DFT results

1. Σ7 (0001) twist grain boundary in Ru with vacancies at both its most open site and its most crowded site: PET-MAD (a learned potential) per-defect segregation energy -0.621 eV, E_GB 2.27 J/m2, volume expansion per unit boundary area 0.513 Å
2. Σ11(113) CSL boundary in Rh with H occupying interstice 1 in a 2-fold enlarged cell: r2SCAN (VASP, on a learned potential's structure, mesh ang: 32) per-defect segregation energy -0.164 eV, E_GB 0.39 J/m2
3. Σ13(320) grain boundary in Mo, second form, with C in hole 1 and O in hole 2: PET-MAD (a learned potential) per-defect segregation energy -2.30 eV, E_GB -0.0993 J/m2, volume expansion per unit boundary area 0.338 Å
4. a Σ5(310) grain boundary in Cu with C in hole 2 and C for its roomy atom and S for its tight atom: PET-MAD (a learned potential) per-defect segregation energy -0.923 eV, volume expansion per unit boundary area 1.97 Å
5. Cu Σ5(210) grain boundary with S at interstitial site 3: PET-MAD (a learned potential) per-defect segregation energy -1.03 eV, volume expansion per unit boundary area 1.27 Å
6. Σ27(115) cobalt grain boundary with hydrogen segregated to interstitial position 1 and silicon to the tight substitutional position: PET-OMATPES (a learned potential) per-defect segregation energy -0.356 eV, E_GB 0.498 J/m2, volume expansion per unit boundary area 0.806 Å
7. Σ9(114) boundary in copper with its spacious and crowded atomic sites both left vacant: PET-MAD (a learned potential) per-defect segregation energy -0.409 eV, volume expansion per unit boundary area 0.554 Å
8. a Σ3(112) grain boundary in W with P in hole 1 and S for its roomy atom and Cl for its tight atom, in a 3-fold cell: PET-MAD (a learned potential) per-defect segregation energy -1.28 eV, volume expansion per unit boundary area 1.18 Å